Crystal	Space group	Method	Result
MnHf4N5	No. 87	r2SCAN	single-crystal elastic constant C16 16.7 GPa
La3YBi5	No. 193	r2SCAN+rVV10	mean La Bader volume 24.4 Å³; mean Y Bader volume 16.8 Å³; mean Bi Bader volume 38.4 Å³
SrTi2Pt2	No. 139	r2SCAN	mean Sr Bader volume 18.5 Å³; mean Ti Bader volume 11.6 Å³; mean Pt Bader volume 31.4 Å³
SrCaCu2Ge2	No. 164	r2SCAN	CIELAB lightness 84; CIE 1976 a* coordinate -7; CIELAB b* 7; chroma C* 10
Fe15Ni	No. 221	r2SCAN	Drude plasma energy ħΩ_p 5.96 eV; RMS Fermi velocity 5.13 ×10⁵ m/s; figure of merit ρ0λ 9.29 ×10⁻¹⁶ Ω m²; degree of transport spin polarisation 53 %
Na2Mn(SO4)2·2H2O	P21/c	r2SCAN+U	incompressibility 45 GPa
Ti3Fe2Sn3	No. 189	r2SCAN	mean Ti Bader volume 11.3 Å³; mean Fe Bader volume 16.6 Å³; mean Sn Bader volume 23.5 Å³
YSc2Sb3	No. 139	r2SCAN+rVV10	Fermi-level density of states g(EF) in the presence of SOC 0.13 per eV per atom
La4GeTe3	No. 65	r2SCAN+rVV10	interband ε2 averaged over 800–2500 nm 5.0
Er2Zn17	No. 166	r2SCAN	smallest zinc–zinc separation d_min 2.50 Å; Er–Zn nearest-neighbor distance 3.04 Å
Ba4Ir6O19	No. 197	r2SCAN	max. atomic-sphere spin moment ms 0.43 Bohr magnetons
BaGe2F6	C2/c	r2SCAN	hole mass 12° off the bc-plane normal 1.3 m0; hole effective mass along b 2.7 m0; mh* (12° from c) 9.5 m0
Zr3Ru2RhGa3	No. 189	r2SCAN	interband part of Im ε(ω) at a photon energy of 3 eV 18; interband part of Im ε(ω) at a photon energy of 5 eV 13
Sr2MgIn3Sn4	P-4m2	r2SCAN	Fermi-level density of states g(EF) in the presence of SOC 0.29 per eV per atom
Mg2CuN	No. 63	r2SCAN	interband part of Im ε(ω) at a photon energy of 3 eV 7.5; interband part of Im ε(ω) at a photon energy of 5 eV 3.9
SrMg2GeSi	No. 107	r2SCAN	electric field gradient Vzz at Sr 2.21 ×10²¹ V/m²; ηQ(Sr) 0.00; Sr quadrupolar coupling magnitude 16.3 MHz; highest NQR transition frequency for Sr 2.71 MHz; electric field gradient Vzz at Mg 0.32 ×10²¹ V/m²; ηQ(Mg) 0.88